Calculated properties

monoclinic Ga₅P₄Sb (Cm) by N12 → energy of formation -0.34 eV per atom
tetragonal NbV₂Al (I4/mmm) by DFT-HSE06 → energy of formation -0.18 eV per atom
rhombohedral PbRhF₆ (R-3) by N12 (remark: doubtful: it includes the strain energy of another functional's geometry) → energy of formation -1.92 eV per atom
hexagonal Ti₂NSb (P6₃/mmc) by DFT-r2SCAN → energy of formation -1.16 eV per atom
tetragonal TaRu₅Si₄ (P4/mmm) by r²SCAN+SOC → energy of formation -0.62 eV per atom
Mn2FeHf3Sb6 (P-31m) by DFT-PBEsol → energy of formation -0.23 eV per atom
Pb4HgS5 (I4) by MACE-MPA-0 (machine-learned potential) → energy of formation -0.42 eV per atom
monoclinic CuNi₅B₆ (Cm) by DFT-PBEsol → energy of formation -0.05 eV per atom
trigonal Cd₄SSeTe₂ (P3m1) by r²SCAN+D3(BJ) → energy of formation -0.62 eV per atom
ThOHBr (R-3m) by r²SCAN+D4 → energy of formation -2.54 eV per atom
trigonal AgCs₂GaF₆ (P-3m1) by r²SCAN+SOC → energy of formation -2.65 eV per atom
rhombohedral La₂PbTiO₆ (R-3) by MS0 → energy of formation -3.01 eV per atom
YGaO3 (R-3c) by DFT-PBEsol → energy of formation -2.75 eV per atom
V3PtN (Pmmm) by MACE-MPA-0 (machine-learned potential) → energy of formation -0.79 eV per atom
orthorhombic CsCoS₂ (Immm) by TM (remark: doubtful: it includes the strain energy of another functional's geometry) → energy of formation -0.70 eV per atom
CaMg2P2O8 (P-3) by DFT-HSE06 → energy of formation -2.89 eV per atom
tetragonal HfGaAl₂ (I4/mmm) by SCAN → energy of formation -0.47 eV per atom
hexagonal W₃Mo₂C₅ (P-6m2) by DFT-HSE06 → energy of formation -0.20 eV per atom
tetragonal Ta₃RuCd₂ (P4/mmm) by PET-OMat-S (machine-learned potential) → energy of formation 0.13 eV per atom
rhombohedral SrLa₂SnO₆ (R3) by r²SCAN+D3(BJ) (remark: doubtful: it includes the strain energy of another functional's geometry) → energy of formation -3.06 eV per atom
monoclinic AlScIn₂N₄ (C2/m) by DFT-r2SCAN → energy of formation -0.75 eV per atom
InGaAlPTe3 (Cm) by DFT-r2SCAN → energy of formation -0.45 eV per atom
NaCdAs (F-43m) by PET-MAD-S 1.6 (machine-learned potential) → energy of formation -0.49 eV per atom
Ag2CuIn (P4/mmm) by DFT-r2SCAN → energy of formation 0.04 eV per atom
orthorhombic Nb₂Pd₃ (Immm) by DFT-PBEsol → energy of formation -0.38 eV per atom
monoclinic BaS₃ (C2/m) by DFT (LDA) → energy of formation -1.31 eV per atom
monoclinic Li₂CdSiSe₂STe (Cm) by PET-MAD-S 1.6 (machine-learned potential) → energy of formation -0.93 eV per atom
tetragonal Zr₃HfCN₃ (P4mm) by DFT-HSE06 (remark: doubtful: it includes the strain energy of another functional's geometry) → energy of formation -1.66 eV per atom
tetragonal V₄C (I4₁/amd) by SOGGA → energy of formation -0.24 eV per atom
orthorhombic Hf₃NbCN₃ (Pmmm) by r²SCAN+SOC → energy of formation -1.54 eV per atom
rhombohedral Ga₈PAs₃Sb₄ (R3m) by PET-MAD-S 1.6 (machine-learned potential) → energy of formation -0.31 eV per atom
monoclinic PbZn₃Se₂Te₂ (Cm) by PET-OMat-S (machine-learned potential) → energy of formation -0.34 eV per atom